Calculated properties

* amorphous SiOCN with 11% H (modelled as Si40O40N18C10H14), reaction Si-N + H2S → Si-SH + H-N of one molecule with one Si-N bond, at one 1.74 Å bond picked as typical, with the attacked Si bonded to 2 O and 2 N, and the leaving N to 3 Si at angles of 107° and 124° to the bond, with the molecule beside it, before it reacts: r²SCAN+rVV10 (remark: the glass is a bond-switching model) net Bader charge of the silicon atom under attack 3.18 e, AIM charge on the departing nitrogen atom -2.32 e, Bader charge of the molecule-derived S 0.02 e, partial charge (Bader) on the transferred H 0.03 e